Computed values

- AlGaPSb (010) in No. 8, slab thickness = 10.2 Å: r²SCAN conduction band minimum below the vacuum level 3.9 eV